{"compound": "Al", "space_group": "Fm-3m", "system": "free-standing [110] nanowire (d = 0.66 nm), 6 atoms per repeat, 300 K, current along the wire", "method": "RPBE on rescaled r2SCAN geometries", "remark": "not checked against measurements", "conductance in the ballistic limit [G₀]": 9.66, "ballistic electrical conductance divided by cross-section area [×10¹⁵ S/m²]": 2.14, "ballistic conductance per area normalized to the bulk value": 1.48, "conductivity normalised by its bulk value at the same constant τ": 1.16}
{"compound": "α-quartz SiO2(0001) surface with 9.7 geminal OH groups per nm²", "system": "etch step (*O)SiF3 + HBr(g) → *OH + SiBrF3(g) (HBr breaking the last Si-O back bond; once the site has reacted with 1 HF), 1.44 nm² cell", "method": "r2SCAN+rVV10", "remark": "charges from the smooth valence density", "net atomic charge of the reacting O in the TS from Bader analysis [e]": -1.57, "net atomic charge of the reacting Si in the TS from Bader analysis [e]": 3.22, "net atomic charge of the reacting Br in the TS from Bader analysis [e]": -0.66, "net atomic charge of the reacting H in the TS from Bader analysis [e]": 0.69}
{"compound": "wurtzite-type Ga0.75Sc0.25N with lutetium substituted on 16.7% of the cation sites", "system": "stress-free, one quasi-random Ga28Sc12Lu8N48 cell", "method": "HSE06", "remark": "not checked against measurements", "lattice parameter a [angstrom]": 3.377, "lattice constant c [angstrom]": 5.209}
{"compound": "isolated slab of 12 cation layers cleaved from bulk α-Al2O3 (corundum, R-3c) along the (10-10) plane", "system": "indexed on a 4.8 × 4.8 × 13.0 Å cell, with 3 HCl taken up on each face per 62 Å² cell", "method": "LDA on r2SCAN+rVV10 geometries", "remark": "not checked against measurements; sensitive to the arrangement of H", "abs(E_vac(top face) − E_vac(bottom face)) [eV]": 0.00}
{"compound": "bare AlN(10-10)", "system": "C atom (in C2H6Al; bonded to 3 H and Al) of reacted AlMe3 (split into C2H6Al (on Al and N) and CH3 (on Al)), coverage 1.08 per nm²", "method": "r2SCAN on r2SCAN+rVV10 geometries", "remark": "other products may be lower", "Bader effective charge of carbon in the ground state [e]": -0.70, "final-state partial charge on C from Bader analysis, including the charge of the core hole [e]": -1.37, "screening electrons gained by the adsorbate with the core hole (Bader count, which overstates charge transfer)": 0.14}
{"compound": "hydroxylated m-HfO2(-111) surface (OH coverage: 2.3 nm⁻² terminal, 2.3 nm⁻² bridging)", "system": "gain peak (mostly the O-H stretch of OH bonded to two Hf) in the infrared difference spectrum (after less before, reacting groups only, field normal to the surface, 20 cm-1 line width) of the step OH* + EtSH → SEt* + H2O, 1.3 nm² cell", "method": "r2SCAN+rVV10", "remark": "not checked against measurements; the product may have lower forms", "IR intensity gained per cell (single-line equivalent at equal height) [km/mol]": 11}
{"compound": "octafluorocyclobutane adsorbed on hydroxylated monoclinic ZrO2(-111), with 4.5 bridging OH per nm²", "system": "coverage 0.75 per nm², intact", "method": "r2SCAN+rVV10", "E_def,surf [eV]": 0.01, "E(adsorbate in adsorbed geometry) − E(relaxed free adsorbate) [eV]": 0.01, "interaction energy between the deformed adsorbate and the deformed surface [eV]": -0.65, "change in nonlocal dispersion energy on adsorption [eV]": -0.38}
{"compound": "Rh(111) with adsorbed CH3C(O)CHCHCHCH", "method": "optB88-vdW//rev-vdW-DF2", "remark": "the same calculation in rev-vdW-DF2 missed its lab check", "ΔE_form with CH4, H2O and H2 gases as the energy reference [eV]": 4.84}
{"compound": "bare Ru(0001)", "system": "reaction Hf(OtBu)4 → C16H35HfO4* + H* (by C-H scission; Hf(OtBu)4 = tetrakis(tert-butoxo)hafnium) at a full inhibitor layer of 3-hexyne (bound by hexyne → C6H9* + ½ H2; 3.2 per nm²), 1.57 nm² cell", "method": "r2SCAN+rVV10", "remark": "not checked against measurements; the inhibitors move aside, over an unknown barrier", "reaction energy from the separated reactants to the adsorbed products [eV]": 0.49}
{"compound": "wurtzite-type Al0.67Sc0.33N with indium substituted on 16.7% of the cation sites", "system": "stress-free, one quasi-random Al24Sc16In8N48 cell", "method": "r2SCAN", "vL along c at constant D [km s⁻¹]": 7.76}
{"compound": "amorphous indium gallium zinc oxide with an atomic ratio of In:Ga:Zn = 3:1:2", "system": "O atom (of those within 4 Å) whose 1s level changes most at an O vacancy (charge 0)", "method": "HSE06 on r2SCAN geometries", "remark": "such values missed their lab check; a learned potential made the glass; some sites may ionize in a larger cell; some sites include a lasting rearrangement of the glass", "18-site mean of the magnitude of C_Q = eQV_zz/h for O-17 [MHz]": 3.23, "lower end of the range of ¹⁷O C_Q magnitudes across 18 sites [MHz]": 0.41, "maximum magnitude of the ¹⁷O quadrupolar coupling constant C_Q over 18 sites [MHz]": 6.25, "site-to-site variation in the absolute ¹⁷O quadrupole coupling constant C_Q (1σ, 18 sites) [MHz]": 1.40, "mean magnitude of the ¹⁷O quadrupolar coupling constant C_Q over the 3 sites coordinated by 3 In and 1 Zn [MHz]": 1.85, "size of the quadrupole coupling C_Q of ¹⁷O (mean over the 3 sites where it's bonded to 1 In, 1 Ga and 2 Zn) [MHz]": 3.07}
{"compound": "C2H2 on Si(100)(2×1) with a single OH and a single H on each dimer, the OH groups aligned on one side of the row", "system": "coverage 0.85 per nm², reacted: 2 of its C on 1 Si, inserted into a surface bond, and in the surface 1 Si-Si bond opened", "method": "r2SCAN+rVV10", "remark": "not checked against measurements; other products may be lower", "reactive chemisorption energy, gas-phase reference (negative = exothermic) [eV]": -2.21}
{"compound": "P63mc 4H-SiC with 2.08% Sb occupancy of the Si sublattice (1.0×10²¹ cm⁻³)", "system": "periodic array of neutral dopants, site beside 4 C (hexagonal), at the undoped r2SCAN lattice, site symmetry 3m, no spin-orbit coupling", "method": "HSE06 on r2SCAN geometries", "remark": "this method missed its lab check; another form is close in energy, and other methods may prefer it", "optical effective mass m*_opt from rigidly filling the undoped host's conduction band with as many electrons [m_e]": 0.421, "rigid-band unscreened plasma energy of the pristine host at equal electron density [eV]": 1.82}
{"compound": "the gas-phase dissociative electron attachment e⁻ + Y(SiH3)Cl2 → YCl2 + SiH3⁻", "method": "PBE0-D3(BJ)//ωB97X-D3(BJ)", "remark": "not checked against measurements", "Eth (thermochemical, 0 K) [eV]": 1.08}
{"compound": "H interstitial in amorphous In-Ga-Zn-O (In:Ga:Zn = 3:1:1)", "system": "charge -1, with H bonded to Zn at 1.66 Å, In at 1.93 Å, and 2.66 Å from the nearest O", "method": "r2SCAN", "remark": "a learned potential made the glass; this method's wavenumbers just missed their lab check", "highest hydrogen mode frequency, harmonic [cm-1]": 1596, "Bader charge of H [e]": -0.46}
{"compound": "dissociative (e,2e) reaction of gas-phase SnCl2Br2 leading to neutral SnClBr2 and the Cl⁺ ion", "method": "PBE0-D3(BJ)//ωB97X-D3(BJ)", "remark": "not checked against measurements", "Eth (thermochemical, 0 K) [eV]": 16.40}